Within r²SCAN, Mg2CdZn4O7 (R3m) (-4.5% uniaxial strain along [0001], other dimensions held) is found to have an average nearest-neighbor distance ⟨dNN⟩ of 1.948 angstrom, a shortest bond length from O to its first coordination sphere of 1.919 angstrom and a longest O bond length in the first coordination shell of 2.174 angstrom.
trigonal BaMnOsO6 (P312) ((0001) biaxial strain, ε∥ = -4.5%, ε⊥ = 0) was studied in r²SCAN, where its average nearest-neighbor distance ⟨dNN⟩ equals 1.941 angstrom, its shortest bond length from Os to its first coordination sphere equals 1.904 angstrom and its longest Os bond length in the first coordination shell equals 1.904 angstrom.
trigonal Ba3SrNb2O9 (P-3m1) (applied [0001]–[11-20] shear of +4.5%) was studied in r²SCAN, where its average nearest-neighbor distance ⟨dNN⟩ equals 2.157 angstrom, its shortest bond length from Nb to its first coordination sphere equals 1.881 angstrom and its longest Nb bond length in the first coordination shell equals 1.907 angstrom.
tetragonal RuTiTaO6 (P4_2nm) ((001) biaxial strain, ε∥ = -1.5%, ε⊥ = 0) was studied in r²SCAN, where its average nearest-neighbor distance ⟨dNN⟩ equals 1.950 angstrom, its shortest bond length from Ta to its first coordination sphere equals 1.958 angstrom and its longest Ta bond length in the first coordination shell equals 2.010 angstrom.